Computed values

## yttrium aluminum garnet (Al5O12Y3), silicon-for-oxygen substitution (Si_O)
G0W0 from r2SCAN + r2SCAN relaxation energies results
remark: an unsure finite-size correction; the host's gap may be too narrow; not converged with the cell's size; not checked against measurements
trap level E_t − E_v (6+/4+): 2.57 eV
trap level E_t − E_v (4+/2+): 4.35 eV

## quartz (O2Si) (space group #154), hydrogen interstitial (H_i)
HSE06 results
remark: the host's gap may be too narrow
trap level E_t − E_v (1+/1−): 5.14 eV
trap depth E_c − E_t (1+/1−): 2.68 eV

## free-standing 1T-SnSe2 monolayer with Zn at the Sn site
rev-vdW-DF2 results
remark: one charge is never the lowest in HSE06 (negative U); such values missed their lab check
acceptor ionization energy (0/1−): 1.14 eV
trap depth E_c − E_t (0/1−): -0.43 eV
charge-state transition energy E(0/-1) on the absolute vacuum scale: -5.03 eV
trap level E_t − E_v (1−/2−): 1.21 eV
trap depth E_c − E_t (1−/2−): -0.50 eV
charge-state transition energy E(-1/-2) on the absolute vacuum scale: -4.96 eV

## an extra Ca atom in organosilicate glass (SiCOH) with CH2 as a quarter of its bridges, mean over cells' lowest sites
HSE06 on r2SCAN geometries results
remark: not checked against measurements; the glass is a bond-switching model
trap level E_t − E_v (2+/0): 3.74 eV

## tetragonal HfO2 (space group #137), molybdenum interstitial (Mo_i)
HSE06 results
remark: a lower state may be missing; less sure for a partly filled d or f shell; the host's gap may be too narrow; this method missed its lab check
trap level E_t − E_v (3+/2+): 2.84 eV
trap depth E_c − E_t (3+/2+): 3.47 eV

## substitutional vanadium at the Pt site in free-standing monolayer 1T-PtSe2
rev-vdW-DF2 results
remark: such values missed their lab check
trap level E_t − E_v (1+/0): 0.13 eV
donor ionization energy (1+/0): 1.18 eV
charge-state transition energy E(+1/0) on the absolute vacuum scale: -5.74 eV
acceptor ionization energy (0/1−): 1.27 eV
trap depth E_c − E_t (0/1−): 0.03 eV
charge-state transition energy E(0/-1) on the absolute vacuum scale: -4.59 eV

## wurtzite BeO (space group P63mc), Hf on Be's site
HSE06 results
remark: spin-orbit coupling matters here, and is left out; less sure for a partly filled d or f shell; the host's gap may be too narrow
trap level E_t − E_v (1−/3−): 8.29 eV
trap depth E_c − E_t (1−/3−): 1.27 eV
trap level E_t − E_v (3−/4−): 8.43 eV
trap depth E_c − E_t (3−/4−): 1.13 eV

## 4H-CSi (space group #186), oxygen-for-carbon substitution (O_C), C k-site, spin moment 1 μB at q = +1, 0 μB at q = 0, not the ground-state structure at q = +1 but a metastable one
HISS results
remark: this method missed its lab check
trap level E_t − E_v (1+/0): 2.68 eV
donor ionization energy (1+/0): 1.01 eV

## β-N4Si3 (space group #176), chromium-for-silicon substitution (Cr_Si), overall spin moment 3 μB when the defect charge is -1, 4 μB when it is -2
r²SCAN results
remark: this method missed its lab check
trap level E_t − E_v (1−/2−): 3.76 eV
trap depth E_c − E_t (1−/2−): 1.23 eV

## rhombohedral GaInO4Zn (space group #160), chromium-for-zinc substitution (Cr_Zn)
r2SCAN with HSE06 band edges results
remark: less sure for a partly filled d or f shell; an unsure finite-size correction; the carriers may be the host's own; a charge may not be stable; the host's gap may be too narrow; this method missed its lab check
trap level E_t − E_v (4+/3+): 0.36 eV
trap depth E_c − E_t (4+/3+): 2.66 eV

## Re on Mo's site in free-standing monolayer 2H-MoS2
rev-vdW-DF2 results
remark: depends on the cell's size; such values missed their lab check
trap level E_t − E_v (1+/0): 1.23 eV
donor ionization energy (1+/0): 0.50 eV
charge-state transition energy E(+1/0) on the absolute vacuum scale: -4.93 eV

## α-Al2O3 (space group #167), phosphorus-for-oxygen substitution (P_O), spin state with total moment 0 μB for defect charge +3 and 1 μB for defect charge +2, metastable form of the defect at charge +2
HISS results
remark: it has rearranged away from the named sites; one charge is never the lowest (negative U); this method missed its lab check
trap level E_t − E_v (3+/2+): 5.37 eV
trap depth E_c − E_t (3+/2+): 4.07 eV

## Ru on Pt's site in free-standing monolayer 1T-PtS2
HSE06 results
remark: a charge is only barely stable; such values missed their lab check
trap level E_t − E_v (1+/0): 0.07 eV
donor ionization energy (1+/0): 2.61 eV
charge-state transition energy E(+1/0) on the absolute vacuum scale: -6.94 eV

## Ge, substitutional nitrogen impurity (N_Ge), overall spin moment 0 μB when the defect charge is +1, 1 μB when it is 0
HISS results
remark: this method missed its lab check
trap level E_t − E_v (1+/0): 0.55 eV
donor ionization energy (1+/0): 0.52 eV

## orthorhombic ordered Hf0.5Zr0.5O2 (space group #65), phosphorus-for-oxygen substitution (P_O), occupying the 4g lattice site, which has 1 hafnium and 2 zirconium nearest neighbours at 2.10 Å on average
r2SCAN with HSE06 band edges results
remark: an unsure finite-size correction; the host's gap may be too narrow; this method missed its lab check
trap level E_t − E_v (5+/3+): 2.97 eV
trap depth E_c − E_t (5+/3+): 2.33 eV

## m-O2Zr, boron-for-zirconium substitution (B_Zr)
DD-RSH-CAM results
remark: this method missed its lab check
acceptor ionization energy (0/1−): 1.74 eV
trap depth E_c − E_t (0/1−): 4.54 eV

## Si, zinc–hydrogen complex (Zn_Si–H_i), overall spin moment 1 μB when the defect charge is 0, 0 μB when it is -1
DD-r2SCAN results
acceptor ionization energy (0/1−): 0.26 eV
trap depth E_c − E_t (0/1−): 0.89 eV

## GaN, platinum-for-gallium substitution (Pt_Ga), overall spin moment 1 μB when the defect charge is +2, 2 μB when it is +1
DD-r2SCAN results
trap level E_t − E_v (2+/1+): 0.57 eV
trap depth E_c − E_t (2+/1+): 3.12 eV

## greenockite (CdS), nickel interstitial (Ni_i)
HSE06 results
remark: a lower state may be missing; less sure for a partly filled d or f shell; this method missed its lab check
trap level E_t − E_v (2+/1+): 0.43 eV
trap depth E_c − E_t (2+/1+): 1.79 eV

## an adatom of In on free-standing monolayer h-BN
r2SCAN+rVV10 results
remark: the electrons may not be bound; such values missed their lab check
acceptor ionization energy (0/1−): 4.90 eV
charge-state transition energy E(0/-1) on the absolute vacuum scale: -1.14 eV

## Cl_Bi in free-standing monolayer BiOCl
r2SCAN+rVV10 results
remark: such values missed their lab check
trap level E_t − E_v (2+/0): 0.19 eV
trap depth E_c − E_t (2+/0): 3.00 eV
charge-state transition energy E(+2/0) on the absolute vacuum scale: -7.52 eV

## monoclinic Ga2O3, nitrogen–vacancy complex (N_O–V_Ga), most stable geometry for each charge state
HSE06 results
remark: its two charges lie on unlike sites or axes; not checked against measurements
trap level E_t − E_v (4+/3+): 1.76 eV

## monoclinic O3W (space group #14), titanium interstitial (Ti_i)
r2SCAN with HSE06 band edges + a hydrogenic model with r2SCAN's band mass results
remark: a lower state may be missing; less sure for a partly filled d or f shell; the host's gap is unsure
trap level E_t − E_v (1+/0): 3.09 eV
donor ionization energy (1+/0): 0.01 eV

## FeSi-type RuSi, copper interstitial (Cu_i)
DD-RSH-CAM results
remark: an unsure finite-size correction; a lower state may be missing; spin-orbit coupling matters here, and is left out; less sure for a partly filled d or f shell; this method missed its lab check
trap level E_t − E_v (1+/0): 0.25 eV
donor ionization energy (1+/0): 0.21 eV